DFT results

| Crystal | Space group | Case | Method | Remark | γ_surf [J m-2] | expt. |
|---|---|---|---|---|---|---|
| vanadium iron silicide (VFe3Si2) | #12 | (001) slab | r2SCAN | - | 1.82 | - |
| Ba5Bi3O11 | Amm2 | (111) surface | r²SCAN+rVV10 | perhaps lowered by a distortion | 0.56 | - |
| strontium lutetium oxide (Sr3Lu4O9) | #146 | (01-12) slab | r2SCAN | - | 1.13 | - |
| CaAsP2 | P-1 | (01-1) surface | r2SCAN | - | 0.71 | - |
| Ba-Cu-Sn compound BaCu2Sn2 | #12 | (71-1) slab | r²SCAN+rVV10 | - | 0.83 | - |
| Y-Mg-Ga compound Y2MgGa2 | #127 | (301) slab | r2SCAN | - | 1.27 | - |
| barium bismuth oxide (Ba5Bi3O) | #69 | (110) slab | r2SCAN | - | 0.45 | - |
| TaGa2 | Pnma | (013) surface | r2SCAN | - | 1.25 | - |
| SrPtSi | P-6m2 | (10-12) surface | r2SCAN | - | 0.98 | - |
| α-Si3N4(10-12) | - | - | r2SCAN | - | 2.94 | Si3N4 (phase not stated): mean surface energy = 1.8 J/m² (powder, clean, not oxidised) |
| thallium tin telluride (TlSn2Te3) | #71 | (010) slab | r²SCAN+rVV10 | - | 0.31 | - |
| yttrium molybdenum nitride (YMoN2) | #2 | (20-1) slab | r2SCAN | - | 1.29 | - |
| GaPSe2S2(013) | #16 | - | r2SCAN | may be polar | 0.23 | - |
| Fe5Ge2 | C2/m | (112) surface | r2SCAN | - | 1.36 | - |
| wurtzite-derived Zn2SbN3(001) | #36 | - | r2SCAN | may be polar | 1.44 | - |
| Sn3SiO8(10-11) | #154 | - | r2SCAN | - | 0.58 | - |
| SnSe2 | Fd-3m | (111) surface | r2SCAN | - | 0.29 | - |
| barium nickel tungsten oxide (Ba2NiWO6) | #225 | (100) slab | r2SCAN | - | 1.24 | - |
| scandium iron silicide (ScFe2Si2) | #57 | (111) slab | r2SCAN | - | 1.99 | - |
| Zr4Pd2O | Fd-3m | (311) surface | PBEsol | - | 1.92 | - |
| Y2CH(0001) | #166 | - | r2SCAN | - | 0.64 | - |
| hafnium zirconium silicide (Hf3Zr2Si4) | #92 | (113) slab | r2SCAN | - | 2.15 | - |
| iron silicide (Fe8Si) | #139 | (411) slab | r2SCAN | - | 2.39 | - |
| Gd2SiI2(0001) | #164 | - | r2SCAN | - | 0.02 | - |
| AuCu3-type ScIn3 | Pm-3m | (111) surface | r2SCAN | - | 0.58 | - |
| HfTiO4 | P-1 | (001) surface | r2SCAN | - | 0.95 | - |
| lanthanum platinum oxide (La2Pt2O7) | #227 | (110) slab | r2SCAN | may be polar | 1.43 | - |
| zinc hafnium oxide (Zn3Hf2O7) | #36 | (110) slab | r2SCAN | - | 1.35 | - |
| manganese gallium selenide (MnGa2Se4) | #82 | (100) slab | r2SCAN | - | 0.54 | - |
| yttrium hafnium nitride (YHf3N4) | #12 | (101) slab | r2SCAN | - | 1.54 | - |
| orthorhombic Sn2Ni3(122) | - | without spin polarization | r2SCAN | - | 1.48 | - |
| cubic antiperovskite Mg3SbN(210) | - | - | r²SCAN+rVV10 | - | 1.28 | - |